Simulation summary

compound & symmetry & case & theory & remark & net magnetic moment of the simulation cell (spin only) [μ_B] & largest atomic spin magnetic moment [μ_B] \\
\hline
ordered In$_{0.75}$Ga$_{0.125}$Al$_{0.125}$N & Cm, #8 & neutral nitrogen vacancy defect (site 4 of 8), 32-atom supercell & DFT-PBEsol & doubtful & 0.098 & 0.005 \\